DFT results

| Crystal | Space group | Case | Method | Remark | Result |
|---|---|---|---|---|---|
| m-HfO2 | - | N_{O}–Ba_{Hf} center, charge +2, spin 1/2, on the O site with 3 Hf at a mean 2.08 Å, about C1 symmetry, nucleus: O with 1 N at 1.34 Å, 2 Hf at 2.11 to 2.53 Å and 1 Ba at 2.46 Å, 1.34 Å from the atom with the most spin | DD-PBE0 on HSE06 geometries | - | isotropic ¹⁷O HFCC -12.6 MHz; uniaxial hyperfine constant b of the oxygen-17 nucleus (A∥ = a + 2b) -26.4 MHz; C_Q(¹⁷O) -12.6 MHz; Voronoi atomic spin population ρ 0.140 electrons |
| alpha-Al2O3 | - | Ir_{Al}, charge +2, spin 1, about C1 symmetry, nucleus: O with 3 Al at 1.88 to 2.04 Å and 1 Ir at 1.93 Å, 1.93 Å from the atom with the most spin | PBEsol on HSE06 geometries | - | isotropic ¹⁷O HFCC -3.29 MHz; uniaxial hyperfine constant b of the oxygen-17 nucleus (A∥ = a + 2b) -11.1 MHz; C_Q(¹⁷O) -4.52 MHz; Voronoi atomic spin population ρ 0.139 electrons |
| monoclinic ZrO2 | P21/c | Ti on Zr's site next to a vacancy of O, charge 0, spin 1, on the O site with 3 Zr at a mean 2.09 Å, about C1 symmetry, nucleus: O with 4 Zr at 2.10 to 2.28 Å, 4.92 Å from the atom with the most spin | r2SCAN on HSE06 geometries | in a test radical the isotropic part was over 25% off the all-electron value | isotropic ¹⁷O HFCC -2.97 MHz; uniaxial hyperfine constant b of the oxygen-17 nucleus (A∥ = a + 2b) -0.61 MHz |